According to DFT (PBE), CaMgFeH₆ (F-43m) has a largest squared coupling factor of the thickness-shear mode of 17.0 %, a largest thin-film transverse piezoelectric coefficient e31,f of 1.30 C/m2 and a largest ratio of the squared effective piezoelectric coefficient e31,f to the absolute permittivity of 10.2 GPa.
According to DFT (PBEsol), Li2CaGeO4 (I-42m) has a largest squared coupling factor of the thickness-shear mode of 24.5 %, a largest thin-film transverse piezoelectric coefficient e31,f of 1.91 C/m2 and a largest ratio of the squared effective piezoelectric coefficient e31,f to the absolute permittivity of 31.6 GPa.
According to r2SCAN meta-GGA, ZnSO₄ (I-4) has a largest squared coupling factor of the thickness-shear mode of 15.5 %, a largest thin-film transverse piezoelectric coefficient e31,f of 0.50 C/m2 and a largest ratio of the squared effective piezoelectric coefficient e31,f to the absolute permittivity of 5.8 GPa.
According to r2SCAN meta-GGA, Pr₄O₄Se₃ (Amm2) has a largest squared coupling factor of the thickness-shear mode of 36.3 %.
According to DFT (PBEsol), Cd₂GeS₄ (I-42m) has a largest squared coupling factor of the thickness-shear mode of 3.7 %, a largest thin-film transverse piezoelectric coefficient e31,f of 0.32 C/m2 and a largest ratio of the squared effective piezoelectric coefficient e31,f to the absolute permittivity of 1.3 GPa.
According to r2SCAN meta-GGA, CsPbF₃ (R3c) has a largest squared coupling factor of the thickness-shear mode of 28.9 %.
At the DFT (PBEsol) level, SbAsF₆ (Fdd2) shows a largest squared coupling factor of the thickness-shear mode of 48.7 %, a largest thin-film transverse piezoelectric coefficient e31,f of 0.65 C/m2 and a largest ratio of the squared effective piezoelectric coefficient e31,f to the absolute permittivity of 7.7 GPa.
At the DFT-LDA level, Li₂HgCl₄ (I-42m) shows a largest squared coupling factor of the thickness-shear mode of 21.9 %, a largest thin-film transverse piezoelectric coefficient e31,f of 0.49 C/m2 and a largest ratio of the squared effective piezoelectric coefficient e31,f to the absolute permittivity of 3.5 GPa.
At the DFT (PBEsol) level, Li₂CaSiO₄ (I-42m) shows a largest squared coupling factor of the thickness-shear mode of 15.3 %, a largest thin-film transverse piezoelectric coefficient e31,f of 1.52 C/m2 and a largest ratio of the squared effective piezoelectric coefficient e31,f to the absolute permittivity of 19.7 GPa.
According to r2SCAN meta-GGA, BiTiSbO₆ (P312) has a largest squared coupling factor of the thickness-shear mode of 0.7 %, a largest thin-film transverse piezoelectric coefficient e31,f of 1.05 C/m2 and a largest ratio of the squared effective piezoelectric coefficient e31,f to the absolute permittivity of 3.1 GPa.